Computed values

Hg2Cd2SeS2Te (space group Pm, No. 6) / PET-OMat-S (machine-learned potential) / atomic volume 29.8 Å3/atom